DFT results

1. 4H-SiC (P63mc), P on Si's site next to a vacancy of Si, 4H polytype, charge -1, spin 1, on the hexagonal site of Si and the quasi-cubic site of Si, about Cs symmetry, nucleus: Si with 4 C at 1.83 to 1.92 Å, 1.83 Å from the atom with the most spin, mean of 2 alike: r2SCAN on HSE06 geometries N↑ − N↓ in the atom's Voronoi cell 0.014 electrons
2. diamond cubic silicon (#227), (C_{i} + F_{i}) complex, charge 0, spin 1/2, about Cs symmetry, nucleus: Si with 4 Si at 2.34 to 2.36 Å, 3.32 Å from the atom with the most spin, mean of 2 alike: r2SCAN on HSE06 geometries (remark: sensitive to the k-mesh) N↑ − N↓ in the atom's Voronoi cell 0.033 electrons
3. β-silicon nitride, As_{N} center, charge -1, spin 1/2, on the N site with 3 Si at a mean 1.74 Å, about C1 symmetry, nucleus: Si with 4 N at 1.71 to 1.74 Å, 3.2 Å from the atom with the most spin: r2SCAN on HSE06 geometries (remark: this charge is never the stable one) N↑ − N↓ in the atom's Voronoi cell 0.035 electrons
4. monoclinic hafnia, Co_{Hf} center, charge +1, spin 1, about C1 symmetry, nucleus: Hf with 7 O at 2.03 to 2.37 Å, 4.1 Å from the atom with the most spin: PBEsol on HSE06 geometries (remark: a lower, rearranged state exists; the ground state is unsure; another electronic state than HSE06's) N↑ − N↓ in the atom's Voronoi cell -0.004 electrons
5. α-quartz SiO2 (P3221), C on Si's site next to a vacancy of O, charge -1, spin 1/2, about C1 symmetry, nucleus: C with 2 O at 1.35 to 1.38 Å and 1 Si at 1.87 Å, part of the defect and with the most spin: r2SCAN on HSE06 geometries N↑ − N↓ in the atom's Voronoi cell 0.693 electrons
6. zincblende Si0.5Ge0.5 (#216), (P_{Ge} + V_{Si}) complex, an ordered alloy, charge 0, spin 1/2, about Cs symmetry, nucleus: Ge with 3 Si at 2.41 to 2.50 Å, 3.64 Å from the atom with the most spin, mean of 2 alike: PBEsol on HSE06 geometries N↑ − N↓ in the atom's Voronoi cell 0.035 electrons